Calculated properties

Q: What does r²SCAN+U give for CaMgCoF6 (space group P-31c, No. 163)?
A: The rms displacement along one axis at 0 K (Ca) is 0.048 Å, the rms displacement along one axis at 0 K (Mg) is 0.051 Å, the rms displacement along one axis at 0 K (Co) is 0.043 Å and the rms displacement along one axis at 0 K (F) is 0.063 Å.

Task: estimate the r²SCAN result for CaAl2O4 (space group P63) (at 600 K).
Answer: cubic forces at classical thermal displacements percent of harmonic 20, four phonon percent of heat carrying phonons scattering 22 and tunnelling percent of conductivity 59

Task: estimate the r²SCAN with spin–orbit coupling result for 3R-MoSeS (remark: The undoped crystal's own electrons and holes change the coefficient by 10 μV/K or more up to 10¹⁸ per cm³ at 900 K, and the second set's often at heavier doping and lower temperature too. Those values hang on the gap, and on giving electrons and holes the same relaxation time. r2SCAN usually makes a gap too narrow. HSE06 gives these bands a gap of 1.34 eV).
Answer: undoped conductivity over relaxation time (600 K) 0.00095 ×10¹⁸ per Ω m s and undoped conductivity over relaxation time (900 K) 0.038 ×10¹⁸ per Ω m s

Q: What does r²SCAN give for Hf2N2Se (space group P63/mmc, No. 194) (evaluated at temperature T = 600 K)?
A: The median free path (heat carriers) is 17 nm, the median speed (heat carriers) is 2.4 km/s and the median lifetime (heat carriers) is 7.7 ps.

Task: estimate the r²SCAN result for hexagonal La2O2S (space group P-3m1, No. 164).
Answer: static permittivity 16.1

Q: What does r²SCAN give for Na14Cd2O9 (space group P-3, No. 147)?
A: The strongest infrared line is 294 cm-1, the strongest infrared line's intensity is 1403 km/mol, the total infrared intensity is 7458 km/mol and the highest polar longitudinal frequency is 493 cm-1.

Q: What does r²SCAN give for SnP2O7 (space group P21/c, No. 14)?
A: The mean phonon frequency (Sn) is 213 cm-1, the mean phonon frequency (P) is 658 cm-1 and the mean phonon frequency (O) is 532 cm-1.

Task: estimate the r²SCAN result for ε-VO(PO4) (space group Cc, No. 9) (evaluated at temperature T = 600 K).
Answer: lattice thermal conductivity (a) 4.2 W/(m K), lattice thermal conductivity (b) 2.0 W/(m K) and lattice thermal conductivity (c) 3.7 W/(m K)

Q: What does HSE06 with spin–orbit coupling give for n-type conduction in Bi3ScO7 (space group C2221, No. 20)?
A: The Seebeck coefficient at 900 K (doping 1e+18 per cm³) is -55 μV/K, the Seebeck coefficient at 900 K (doping 1e+19 per cm³) is -61 μV/K, the Seebeck coefficient at 900 K (doping 1e+20 per cm³) is -111 μV/K and the Seebeck coefficient at 900 K (doping 1e+21 per cm³) is -105 μV/K.

Q: What does PBEsol with spin–orbit coupling give for Hf2Zr2C3 (space group C2/m, No. 12)?
A: The highest phonon energy is 79 meV.

Q: What does r²SCAN+rVV10 and r²SCAN give for MgZnSe2 (space group I-42d) (remark: signs depend on the cell's orientation)?
A: The piezoelectric stress coefficient (e14) is 0.15 C/m² and the piezoelectric stress coefficient (e36) is 0.17 C/m².

Q: What does HSE06 with spin–orbit coupling give for InAl2Sb3 (space group Cc, No. 9)?
A: The undoped Seebeck coefficient (best conducting, 900 K) is -309 μV/K, the undoped Seebeck coefficient (second, 900 K) is -246 μV/K and the undoped Seebeck coefficient (third, 900 K) is -155 μV/K.

Task: estimate the r²SCAN with spin–orbit coupling result for electrons in La3AlS6 (space group Cmc21).
Answer: Seebeck coefficient at 900 K (doping 1e+18 per cm³) -682 μV/K, Seebeck coefficient at 900 K (doping 1e+19 per cm³) -484 μV/K, Seebeck coefficient at 900 K (doping 1e+20 per cm³) -287 μV/K and Seebeck coefficient at 900 K (doping 1e+21 per cm³) -102 μV/K

Q: What does r²SCAN+rVV10 and r²SCAN give for Be2(BO3)(OH)·H2O (space group P1, No. 1)?
A: The strongest Raman line is 3615 cm-1, the strongest Raman line percent of area is 29, the strongest Raman line efficiency is 28 ×10⁻⁹ per cm per sr, the total Raman efficiency is 97 ×10⁻⁹ per cm per sr and the mean electronic permittivity is 2.42.

Q: What does r²SCAN+U and HSE06 give for FeMoO4Cl (space group P4/nmm, No. 129)?
A: The electronic permittivity is 3.89, the ionic permittivity is 6.25, the refractive index is 1.97, the birefringence is 0.061, the reflectance below the gap is 0.107 and the electronic polarisability is 13.9 Å³ per formula unit.

Q: What does r²SCAN with spin–orbit coupling give for Sc2HfS5 (space group Cmcm)?
A: The undoped Seebeck coefficient (a, 900 K) is -606 μV/K, the undoped Seebeck coefficient (b, 900 K) is 136 μV/K and the undoped Seebeck coefficient (c, 900 K) is 932 μV/K.